Computed values

Within PBEsol, neutral C(i) in tetragonal CdPtY (space group I4mm) (27-atom cell, from the pure elements) is found to have a formation enthalpy of 1.98 eV. P(Se) (next to 2 Sc and 2 Zr) in orthorhombic ZrSc2As2Se2 (space group Pmmm) (1 in 8) was studied in LDA, where its ΔE_sub equals 1.16 eV. A (111)-oriented film of Al (about 9 Å thick) was studied in SCAN, where its DOS within ~0.2 eV of EF equals 0.435 states/eV per atom. Cr3Mo3Si2 (space group R32) was studied in PBEsol (remark: doubtful: it includes the strain energy of another functional's geometry), where its mixing energy relative to Cr3Si and Mo3Si in the Pm-3n structure equals 42.29 meV/atom. Within PBE, Sn(Al) in rhombohedral Al2Ru4NbTi (space group R-3m) (1 in 8) (remark: doubtful: it includes the strain energy of another functional's geometry) is found to have a ΔE_sub of 1.33 eV. Within PBE+D3(BJ), monoclinic Pt2VSe6 (space group C2/m) is found to have a lattice parameter a of 19.06 Å, a cell parameter along the b axis of 3.658 Å, a unit-cell parameter c of 5.164 Å, a calculated density of 8.440 g/cm³, an average nearest-neighbor distance of 2.516 Å and a cell angle beta (conventional cell) of 90.30 degrees. Within PET-OMat-S (machine-learned potential), hexagonal ordered W0.25Mo0.75N (space group P-6m2) is found to have an elastic constant C44 of 215.0 GPa. tetragonal Nb4PbCaBa2O12 (space group I4/mmm) was studied in SevenNet-0 (machine-learned potential), where its cell volume per atom equals 13.9 Å³/atom.